BeS2Zn (P-4m2, No. 115)
functional: DD-PBE0
computed largest gap near EF: 4.417 eV
computed energy gap between occupied and unoccupied states: 4.417 eV